Q: What does WC give for tetragonal Rb₃TcO₄ in No. 121 (uniaxial strain ε = +2% along [100]) (remark: doubtful)?
A: The harmonic mean of the directional hole effective masses is 5.715 mₑ.

Q: What does AM05 give for orthorhombic W₂IrRh₃Al₂ in No. 42?
A: The electronic DOS in a window of about ±0.4 eV centered on the Fermi energy is 0.353 states/eV per atom.